Calculated properties

Calculations on hexagonal Y6PtIn2 (P-62m, #189) with r²SCAN yield a K_0 of 60 GPa.